DFT results

We ran r²SCAN on r²SCAN+rVV10 geometries on a surface Ni atom (bonded to 4 Si, and to Cl of the adsorbate; 0.2 Å above the adsorbate-free surface's top heavy atom) beside reacted TaCl5 (split into Cl3Ta (on Ni and Si) and 2 × Cl (on Si)) on clean (010)-oriented NiSi surface (Pnma convention, b shorter than a and c) (adsorption density 0.89 nm⁻²) (remark: the thin slab distorts; the surface is metastable, as it has a lower form; other products may be lower) and found that its net Bader charge of the nickel atom in the ground state is -0.29 e and its Bader charge on Ni in the core-hole state, including the charge of the hole is 0.07 e.
We ran r²SCAN on r²SCAN+rVV10 geometries on a surface Ni atom (bonded to 6 Al and 4 Ni, and to Ti of the adsorbate; 0.1 Å below the adsorbate-free surface's top heavy atom) beside reacted TiI4 (split into I3Ti (on Ni) and I (on Al and Ni)) on bare NiAl(110) (coverage 1.08 per nm²) (remark: other products may be lower) and found that its net Bader charge of the nickel atom in the ground state is -2.04 e and its Bader charge on Ni in the core-hole state, including the charge of the hole is -1.30 e.
We ran r²SCAN+rVV10 on one Ni atom on free-standing pristine monolayer 1H-MoS2, at 6% biaxial tension (where it lands) and found that its atoms-in-molecules (AIM) charge on Ni is 0.31 e, its Hirshfeld magnetic moment of Ni is 0.00 Bohr magnetons, its N↑ − N↓ is 0 Bohr magnetons, its closest Ni–S distance is 2.08 Å and its closest Ni–Mo distance is 2.71 Å.